First-principles data

Task: estimate the PBE+D2 result for MoSeTe (Pm) (+1.6% biaxial strain in the (001) plane).
Answer: directional harmonic mean hole mass ⟨1/mh*⟩⁻¹ 1.218 m₀

Q: What does GGA-PBEsol give for In2GaAl3N6 (Cm) (applied [100]–[010] shear of +4.5%) (remark: doubtful)?
A: The directional harmonic mean hole mass ⟨1/mh*⟩⁻¹ is 1.143 m₀.

Task: estimate the GGA-PBEsol result for Y2ScAlO6 (P-6m2) (at p = 3 GPa).
Answer: directional harmonic mean hole mass ⟨1/mh*⟩⁻¹ 1.381 m₀

Task: estimate the SCAN result for Ge2ZrSiO6 (Amm2).
Answer: directional harmonic mean hole mass ⟨1/mh*⟩⁻¹ 0.879 m₀

Q: What does TASK give for PbSrTi2O6 (Fm-3m) (remark: doubtful)?
A: The directional harmonic mean hole mass ⟨1/mh*⟩⁻¹ is 2.150 m₀.

Task: estimate the GGA-PBEsol result for Al2Ga4P3As3 (P1) (-3% uniaxial deformation along [010]).
Answer: directional harmonic mean hole mass ⟨1/mh*⟩⁻¹ 0.195 m₀, E(ε) − E(0) 7.376 meV atom⁻¹ and σ_uniaxial (tensile > 0) -3.623 GPa

Q: What does GGA-PBEsol give for KSbF6 (P42/mcm) (at 5 GPa)?
A: The directional harmonic mean hole mass ⟨1/mh*⟩⁻¹ is 4.746 m₀.

Q: What does GGA-PBEsol give for GeSi3O8 (C2) (under biaxial strain of -1% in the (001) plane)?
A: The directional harmonic mean hole mass ⟨1/mh*⟩⁻¹ is 2.411 m₀.

Task: estimate the optB88-vdW result for Y3TaO7 (C2221) (-1% uniaxial strain along [010]).
Answer: directional harmonic mean hole mass ⟨1/mh*⟩⁻¹ 1.907 m₀

Task: estimate the mBJ result for Li2SnO2 (P-3m1).
Answer: directional harmonic mean hole mass ⟨1/mh*⟩⁻¹ 1.146 m₀

Task: estimate the GGA-PBEsol result for α-Si3N4 (P31c) (under biaxial strain of +1% in the (0001) plane).
Answer: directional harmonic mean hole mass ⟨1/mh*⟩⁻¹ 1.326 m₀

Q: What does PBEsol+U give for gahnite (ZnAl2O4) (under biaxial strain of +1.2% in the (001) plane)?
A: The directional harmonic mean hole mass ⟨1/mh*⟩⁻¹ is 1.394 m₀.

Q: What does PBE+D3(BJ) give for ZrCl4 (P2/c) (-4.5% uniaxial deformation along [010]) (remark: doubtful)?
A: The directional harmonic mean hole mass ⟨1/mh*⟩⁻¹ is 1.698 m₀.

Q: What does GGA-PBEsol give for CdSnSTe (R3m)?
A: The directional harmonic mean hole mass ⟨1/mh*⟩⁻¹ is 0.444 m₀.

Q: What does PBEsol+U give for a freestanding sheet of CuF2 (under an in-plane biaxial strain of +1.2%)?
A: The directional harmonic mean hole mass ⟨1/mh*⟩⁻¹ is 1.959 m₀ and the largest on-site spin moment is 0.789 Bohr magnetons.

Task: estimate the GGA-PBE result for WMo3S8 (P-6m2) (under biaxial strain of -2% in the (0001) plane).
Answer: directional harmonic mean hole mass ⟨1/mh*⟩⁻¹ 0.793 m₀

Q: What does GGA-PBEsol give for BPO4 (P1) (under biaxial strain of -3% in the (001) plane)?
A: The directional harmonic mean hole mass ⟨1/mh*⟩⁻¹ is 4.116 m₀, the E(ε) − E(0) is 9.511 meV atom⁻¹ and the average in-plane normal stress (+ tensile, − compressive) is -5.198 GPa.

Q: What does DFT-LDA give for ScGa2PO7 (Cm) (+1.5% uniaxial deformation along [010]) (remark: doubtful)?
A: The directional harmonic mean hole mass ⟨1/mh*⟩⁻¹ is 3.889 m₀.

Q: What does r²SCAN give for Al3B5N8 (Cm)?
A: The directional harmonic mean hole mass ⟨1/mh*⟩⁻¹ is 0.703 m₀.

Q: What does r²SCAN+rVV10 give for RbMgBO3 (P6_3/mmc)?
A: The directional harmonic mean hole mass ⟨1/mh*⟩⁻¹ is 1.441 m₀.

Task: estimate the GGA-PBEsol result for Rb2Mg8YLuSb8 (C2/m) (under biaxial strain of +1% in the (001) plane).
Answer: directional harmonic mean hole mass ⟨1/mh*⟩⁻¹ 0.200 m₀, E(ε) − E(0) 1.331 meV atom⁻¹ and average in-plane normal stress (+ tensile, − compressive) 0.735 GPa

Q: What does GGA-PBEsol give for NaSbF6 (Fm-3m) (+0.8% uniaxial deformation along [110]) (remark: doubtful)?
A: The directional harmonic mean hole mass ⟨1/mh*⟩⁻¹ is 5.321 m₀.

Task: estimate the rSCAN result for WMoSe2Te2 (P-6m2) (under biaxial strain of +0.75% in the (0001) plane) (remark: doubtful: the gap is so narrow that the bands may be inverted).
Answer: directional harmonic mean hole mass ⟨1/mh*⟩⁻¹ 0.608 m₀

Q: What does GGA-PBE give for LiBiO3 (R-3) (on the lattice of LiNbO3) (remark: doubtful)?
A: The directional harmonic mean hole mass ⟨1/mh*⟩⁻¹ is 2.311 m₀.